{"compound": "aminated m-HfO2(001) with 3.8 bridging NH2/nm² and 3.8 bridging OH/nm²", "system": "MoO2Cl2 adsorbed, cell footprint 1.06 nm², gas pressure set to 10 Pa", "method": "transition-state theory on rev-vdW-DF2//r2SCAN+rVV10", "remark": "not checked against measurements; the slab has a lower form", "base-10 logarithm of the equilibrium fractional coverage of the intact adsorbate at 250 °C, without reactions": -0.4}
{"compound": "Ru(0001), with a full layer of H in fcc hollows", "system": "bis(cyclopentadienyl)ruthenium adsorbed, 1.01 nm² cell, gas at 10 Pa", "method": "transition-state theory on r2SCAN+rVV10", "remark": "not checked against measurements; another reaction may be faster", "base-10 logarithm of the equilibrium fractional coverage of the intact adsorbate at 250 °C, without reactions": -6.7}
{"compound": "bare TiN(100)", "system": "(ethylcyclopentadienyl)(pyrrolyl)ruthenium adsorbed on a full inhibitor layer of bis(dimethylamino)dimethylsilane (bound by SiMe2(NMe2)2 → SiC4H12N* + C2H6N*; 1.1 per nm²), less one molecule per cell,, 1.78 nm² cell, gas at 10 Pa", "method": "transition-state theory on rev-vdW-DF2//r2SCAN+rVV10", "remark": "not checked against measurements; with estimated vibrations", "base-10 logarithm of the equilibrium fractional coverage of the intact adsorbate at 250 °C, without reactions": 0.0}
{"compound": "clean (111) facet of Cu", "system": "tricarbonyl(trimethylenemethane)ruthenium adsorbed on a full inhibitor layer of p-toluidine (bound by toluidine → C7H8N* + ½ H2; 4.0 per nm²), cell footprint 1.48 nm², gas pressure set to 10 Pa", "method": "transition-state theory on optB88-vdW//r2SCAN+rVV10", "remark": "not checked against measurements; with estimated vibrations", "base-10 logarithm of the equilibrium fractional coverage of the intact adsorbate at 250 °C, without reactions": -9.1}